Calculated properties

| compound | symmetry | case | theory | calculated band gap [eV] | measured |
|---|---|---|---|---|---|
| Ni3Ga | I4/mmm | - | MN12-L | 0.0 | Ni3Ga (Cu3Au type, Pm-3m): band gap = 0 eV (a metal, no gap) |
| MgV2O5 | Cmcm | - | B1WC | 2.9 | - |
| HgZnSe2 | Ima2 | - | MS0 | 0.2 | - |
| La2Sc4Sb2S | Cm | keeping the La2Sc4As2S lattice | DFT (LDA) | 0.0 | - |
| SrCaTeO5 | Cm | - | PBE0 | 4.4 | - |
| TiTa2NbO8 | C222 | - | DFT-PBEsol | 0.0 | - |
| WAlS4 | C2/m | - | DFT-HSE06 | 0.5 | - |
| GaAl5P5Sb | P3m1 | keeping the GaAl5P5As lattice | DFT-HSE06 | 0.3 | - |
| hexagonal Ge2Sb2Te5 | - | shear strain of +4.5% between the [1-100] and [0001] directions | DFT (LDA) | 0.0 | unstrained Ge2Sb2Te5 (hexagonal, P-3m1): optical gap = 0.5 eV |
| HfTi3Sn2 | P-3m1 | ordered P-3m1 structure with 43% unlike-atom pairs | HLE17 | 0.0 | - |
| C15 ZrFe2 | Fd-3m | keeping the NpFe2 lattice | MS-B86bl | 0.0 | - |
| In2SnCl4 | C2/m | - | DFT-HSE06 | 2.8 | - |
| Co2Pt2Ni3 | C2/m | +0.8% uniaxial strain along [010] | HSE03 | 0.0 | - |
| Co10FeCu | Cm | - | DFT-PBEsol | 0.0 | - |
| TaPd | Pm-3m | - | DFT-r2SCAN | 0.0 | - |
| Zr6PdSe2 | P-62m | at 10 gigapascals | r²SCAN+SOC | 0.0 | - |
| Ba3CaSn2O8 | P-3m1 | - | HLE17 | 3.9 | - |
| C4H6N4O3Se2 | P-1 | on the lattice of C4H6N4O3S2 | HSE06+D3(BJ) | 4.2 | - |
| CuZnGaSe3 | Cm | - | DFT-HSE06 | 0.4 | - |
| CdSnBr6 | P3 | - | DFT-r2SCAN | 0.9 | - |
| ZrMoWO8 | Cm | at 3 GPa | DFT-PBEsol | 3.1 | - |
| SrLa2HfO6 | R-3 | - | LAK | 4.6 | - |
| LaHgPb | P63mc | - | DFT-PBEsol | 0.0 | - |
| TaNb2Co2Al7 | Cm | -0.75% [010] uniaxial strain | DFT (LDA) | 0.0 | - |